A surface Ru atom (bonded to 9 Ru, and to I of the adsorbate; 1.2 Å below the adsorbate-free surface's top heavy atom) beside intact adsorbed SiH2I2 on Ru(0001), with a quarter layer of O in hcp hollows (2×2) (coverage 0.99 per nm²) was studied in r2SCAN+rVV10 (remark: at best metastable, as a reacted form is lower), where its shortest bond length Ru-Ru equals 2.57 Å, its longest bond length Ru-Ru equals 2.73 Å and its bond length Ru-I (to the adsorbate) equals 2.68 Å.